Calculated properties

Within HSE06, a vacancy of Y in cubic Y2O3 (Ia-3) (on the Y site with 6 O neighbours at a mean 2.28 Å, net spin 2 μB at charge +1 and 1 μB at charge 0) (remark: from an extrapolated curve; such barriers missed their lab check, and real ones can be far lower) is found to have a classical barrier for electron capture at charge state +1 (configuration-coordinate diagram) of 2.45 eV.
Within r2SCAN, AlAs (F-43m) with Be on 3.12% of the Al sites (6.8×10²⁰ cm⁻³) (periodic array of neutral dopants, at the undoped r2SCAN lattice, no spin-orbit coupling) (remark: not checked against measurements) is found to have a distance of EF below the VB edge of 0.142 eV and a depth of EF below the CB edge of 1.933 eV.
Within r²SCAN+rVV10, Re_Mg in ordered Mg0.75Cd0.25Te (P-43m) (an ordered alloy) (remark: this charge state isn't settled) is found to have a shortest Re–Te separation, defect charge +3 of 2.58 Å, an off-center displacement of Re (charge state +3) of 0.02 Å, a shortest Re–Te separation, defect charge +2 of 2.60 Å, an off-center displacement of Re (charge state +2) of 0.01 Å, a shortest Re–Te separation, defect charge +1 of 2.62 Å and an off-center displacement of Re (charge state +1) of 0.01 Å.
gaseous GeH2(PH3) (name: dihydrido(phosphine)germanium) was studied in G0W0@ωB97X-D3(BJ)//ωB97X-D3(BJ), where its binding energy of occupied level 1, counted from the highest, with levels of like energy grouped equals 8.3 eV, its binding energy of occupied level 2, counted from the highest, with levels of like energy grouped equals 10.8 eV, its binding energy of occupied level 3, counted from the highest, with levels of like energy grouped equals 11.3 eV, its binding energy of occupied level 4, counted from the highest, with levels of like energy grouped equals 15.0 eV and its binding energy of occupied level 5, counted from the highest, with levels of like energy grouped equals 16.8 eV.
Within transition-state theory on rev-vdW-DF2 on r²SCAN+rVV10 geometries, one H2O molecule in vitreous Y2Si2O7 (remark: not checked against measurements; a learned potential made the glass; for the intact gas, which may also react with the glass; uncertain by an order of magnitude or more; a real film may be far more permeable; in some cells the gas reacts beyond the saddle, or a lower path may be missing, or what the saddle joins is unconfirmed, or the barrier is only a lower bound for its path, or one of the path's saddles is unconfirmed, so the barrier may be too low, or the top is approximate, as no saddle converged) is found to have a median log10 gas permeability over 5 cells (mol·m⁻¹·s⁻¹·Pa⁻¹, dilute limit, 200 °C) of -31.7, a median log10 gas permeability over 5 cells (mol·m⁻¹·s⁻¹·Pa⁻¹, dilute limit, 400 °C) of -27.1 and a median log10 gas permeability over 5 cells (mol·m⁻¹·s⁻¹·Pa⁻¹, dilute limit, 900 °C) of -22.4.
An In atom (bonded to 5 O; to 6 O without the defect; 2.57 Å from the defect) at an O vacancy (charge +2; the missing O was bonded to 1 In and 2 Ga; nearest metals Ga at 2.0 Å, In at 2.6 Å, Zn at 2.8 Å, Ga at 2.8 Å and Ga at 3.2 Å) in InGaZnO4 in a low-density amorphous state at 5.24 g/cm³ was studied in r2SCAN (remark: such values missed their lab check, which had only other elements; a learned potential made the glass; includes a lasting rearrangement of the glass), where its ¹¹⁵In C_Q equals 159 MHz and its EFG tensor asymmetry equals 0.36.
F on O's site in amorphous In-Ga-Zn oxide (In:Ga:Zn = 1:2:1) (mean over sites) was studied in HSE06 (remark: a learned potential made the glass; not checked against measurements; the sites that gave a value needn't be typical), where its Fermi level, counted upwards from the conduction band minimum, at which the ion takes two electrons and parts into a neutral O vacancy and a distant ion (charge +1) equals 0.51 eV.
the reaction Co(EtCp)* + H* → Co* + EtCpH* on Co/Si-terminated CoSi2(110) (EtCpH: 1-ethylcyclopentadiene) was studied in rev-vdW-DF2 (remark: this method missed its lab check), where its activation energy relative to the separately adsorbed reactants equals 0.81 eV.